DFT results

monoclinic Ta2PdS6 (space group C2/m, no. 12), Zr_Ta, substituted fraction x = 1/6 / rVV10 / substitution energy: -0.9 eV
LaNi2Zn5, (010) film, about 7 Å thick (on the ordered crystal's own axes), with Mg for the outermost Zn / r2SCAN / calculated band gap: 0.0 eV
trigonal TiV3C2Ge2 (space group P3m1, no. 156), As_Ge (6-fold site), substituted fraction x = 1/8 / HISS / density of states within about 0.4 eV of the Fermi level: 0.315 states/eV per atom
hexagonal Hf5Si3 (space group P63/mcm, no. 193) / LDA+SOC / density of states within about 0.4 eV of the Fermi level: 0.520 states/eV per atom
tetragonal CaPb4S5 (space group I4/m, no. 87), Ga_Pb, substituted fraction x = 1/12 / r2SCAN / lattice constant a: 9.349 Å / lattice constant c: 5.870 Å / mean distance from the doped site to its 6 nearest neighbours: 2.841 Å / change in volume per atom: -1.512 %
ZrMoSi (space group Pnma), (010) surface, 7.0 Å film / PBEsol / surface energy: 2.7 J/m2
hexagonal Ta3Te4 (space group P63/m, no. 176) / MACE-MPA-0 (machine-learned potential) / shear modulus (Hill average): 33.78 GPa / Young's modulus (Hill average): 84.98 GPa / elastic constant C11: 81.37 GPa / elastic constant C12: 30.86 GPa / elastic constant C13: 50.47 GPa / elastic constant C33: 125.0 GPa
monoclinic CoNiCu4 (space group Cm, no. 8) / r2SCAN (remark: without LO-TO splitting) / top optical phonon: 275 cm-1
trigonal Al2BP2As(11-20) slab (space group P3m1, no. 156), film thickness 3.7 Å / HSE06 / calculated band gap: 2.4 eV
orthorhombic HfZr2PtAu2Al3 (space group Amm2, no. 38) / LAK / density of states within about 0.4 eV of the Fermi level: 0.346 states/eV per atom
trigonal Ca3STe2(11-20) slab (space group P-3m1, no. 164), film thickness 8.6 Å / SCAN+rVV10 / ionization energy: 4.7 eV
monoclinic BaVAs2O8(100) slab (space group C2/m, no. 12), film thickness 12.3 Å / vdW-DF2 / work function: 6.8 eV
orthorhombic Ti2ZnGe3(010) slab (space group Amm2, no. 38), film thickness 3.7 Å / AM05 / work function: 4.1 eV
monoclinic Sc3Hf2N4(001) slab (space group C2/m, no. 12), film thickness 20.2 Å / HSE06 / density of states within about 0.2 eV of the Fermi level: 0.314 states/eV per atom
tetragonal CoB (space group I41/amd, no. 141) / r²SCAN+rVV10 / density of states within about 0.2 eV of the Fermi level: 0.625 states/eV per atom
tetragonal Pd2AuSn (space group P4/mmm, no. 123), V_Pd^×, 32-atom supercell / r2SCAN / mean outward shift of the defect site's first shell of neighbours: -0.042 Å / largest shift of a host atom: 0.058 Å
2H-TaS2 (space group P63/mmc, no. 194), Rh_Ta, substituted fraction x = 1/8 / r²SCAN+D3(BJ) / substitution energy: 1.7 eV
trigonal ordered GeS0.5Se0.5 (space group P3m1, no. 156), Cl_S (site 1 of 3), substituted fraction x = 1/12 / LDA (remark: doubtful: it includes the strain energy of another functional's geometry) / substitution energy: 0.4 eV
monoclinic LuAlTa2O8 (space group P2, no. 3) / OFR2 / volume: 11 Å³/atom
hexagonal TaNiGa(11-20) slab (space group P-6m2, no. 187), film thickness 4.1 Å / optPBE-vdW / work function: 4.6 eV
trigonal TiNiGe (space group P31m, no. 157), V_Ge^× (next to 3 Ni and 6 Ti), 27-atom supercell, elemental reference states / PET-OMat-S (machine-learned potential) / defect formation energy: 3.0 eV
rhombohedral YZrP2 (space group R-3m, no. 166) / HSE06 (remark: doubtful: it includes the strain energy of another functional's geometry) / energy of formation: -1.7 eV/atom
tetragonal Nb2MoSi2 (space group P4/mbm, no. 127), Cr_Mo, substituted fraction x = 1/6 / vdW-DF / density of states within about 0.4 eV of the Fermi level: 0.652 states/eV per atom / spin polarisation near the Fermi level: 1.69 % / largest spin moment on one atom: 2.206 μB
hexagonal Sc2AuAl3 (space group P63/mmc, no. 194) / r2SCAN / energy of formation: -0.7 eV/atom
spinel CdIn2O4 (space group Fd-3m, no. 227), Cu_In, substituted fraction x = 1/8 / N12-SX / calculated widest gap near the Fermi level: 2.257 eV / calculated gap between filled and empty levels: 2.257 eV / net spin moment of the cell: 2 μB / largest spin moment on one atom: 1.033 μB
YPd2Ge2 (space group I4/mmm) / optB88-vdW / density of states within about 0.2 eV of the Fermi level: 0.501 states/eV per atom
tetragonal LaRhBN (space group P4/nmm, no. 129) / r2SCAN / density of states within about 0.4 eV of the Fermi level: 0.189 states/eV per atom
Y3Rh2In (space group P4/mmm) / HSE06 (remark: doubtful: it includes the strain energy of another functional's geometry) / energy of formation: -0.9 eV/atom
orthorhombic Zr3NbTi2Ge4 (space group Amm2, no. 38) / PBEsol+DMFT / largest lasting moment of a d shell in the paramagnet: 0.295 μB / largest instantaneous moment of a d shell: 1.746 μB / mass enhancement of the quasiparticles: 1.153
chalcopyrite CuBSe2, W_Cu, substituted fraction x = 1/8 / BEEF-vdW / net spin moment of the cell: 0.999 μB / largest spin moment on one atom: 0.493 μB
monoclinic Ti4Nb3 (space group P21/m, no. 11), Ti_Nb^× (site 1 of 3), 28-atom supercell / HSE06 / density of states within about 0.4 eV of the Fermi level: 1.056 states/eV per atom
tetragonal ScAgSe2 (space group P-421m, no. 113) / HSE06 / lattice constant a: 6.593 Å / lattice constant c: 4.042 Å / density: 5.875 g/cm³ / mean distance to the nearest neighbour: 2.664 Å / mean distance from Ag to its 4 nearest neighbours: 2.648 Å; vs lab value: ScAgSe2 (orthorhombic, AgErSe2 type, P212121): density = 5.33 g/cm³ (X-ray density)